When Sc3SiTeSe (Imm2) is calculated with WC (remark: doubtful: it includes the strain energy of another functional's geometry), the alloy formation enthalpy from the Immm parent compounds Sc3SiSe2 and Sc3SiTe2 is 21.14 meV/atom.